r2SCAN run on GdBN2 (R-3c) finished: D_calc = 7.09 g cm⁻³, energy relative to competing phases = -9 meV/atom, E_coh per atom = 6.54 eV per atom [observed: density 7.06 g/cm³ (rhombohedral, X-ray density, X-ray diffraction)]